Simulation summary

rMS-RPBEl run on ClSTl3 (C2/m), Pb_Tl defect (next to 3 S), 1 in 18 (remark: doubtful: it includes the strain energy of another functional's geometry) finished: substitution energy = 0.40 eV
r2SCAN run on Cu2O4Sc (I41/a), neutral He_i defect, 28-atom cell finished: density of states within about 0.4 eV of the Fermi level = 0.216 states/eV per atom, spin polarisation near the Fermi level = 77.71 %, net spin moment of the cell = 4 μB, largest spin moment on one atom = 0.530 μB
vdW-DF-cx run on Hf3Zn3N (Fd-3m), Ga substituting for Zn (12-fold site), 1 in 12 finished: density of states within about 0.4 eV of the Fermi level = 0.577 states/eV per atom
r²SCAN+D3(BJ) run on AsS6Sb3 (P21/m), Bi_S defect (site 3 of 6), 1 in 24 finished: substitution energy = 1.48 eV
HISS run on Nb8Ni (I4/mmm), (100) surface, 4.8 Å film (remark: doubtful) finished: density of states within about 0.2 eV of the Fermi level = 0.674 states/eV per atom
LDA run on YCuIn (P-62m), (10-10) surface, 6.4 Å film (remark: doubtful: it includes the strain energy of another functional's geometry) finished: surface energy = 1.58 J/m²
PBEsol run on Hf4ZrC2N3 (C2/m), (100) surface, 4.7 Å film finished: work function = 4.00 eV
r2SCAN run on AuNb5(100) slab (Cmmm), 9.2 Å film finished: density of states within about 0.2 eV of the Fermi level = 1.113 states/eV per atom
HSE06 run on CaNb3O6 (Immm), Ta_Nb defect (6-fold site), 1 in 12 finished: density of states within about 0.4 eV of the Fermi level = 0.198 states/eV per atom
HSE06 run on Sc3GaAlN5 (R3m), P substituting for N (site 4 of 5), 1 in 20 (remark: doubtful: it includes the strain energy of another functional's geometry) finished: substitution energy = 3.70 eV
MS0 run on Ag5O4PTe (P4/nmm), Bi_Te defect, 1 in 4 (remark: doubtful: it includes the strain energy of another functional's geometry) finished: substitution energy = 0.86 eV
r2SCAN run on PtS5SeSn2, neutral V_S defect (site 3 of 5) in a sheet, 27-atom cell (remark: doubtful) finished: electron affinity = 4.67 eV
HSE06 run on AlPtRuZn(110) slab (F-43m), 17.0 Å film (remark: doubtful) finished: density of states within about 0.2 eV of the Fermi level = 0.306 states/eV per atom
HSE06 run on FeSc3Si3 (C2/m) finished: density of states within about 0.4 eV of the Fermi level = 0.411 states/eV per atom
r2SCAN run on PtRh (P4/nmm), neutral V_Pt defect, 32-atom cell, Rh-rich finished: formation energy = 1.17 eV
HSE06 run on BrCs2N3 (P4/mbm) finished: theoretical widest gap near the Fermi level = 5.162 eV, theoretical gap between filled and empty levels = 5.162 eV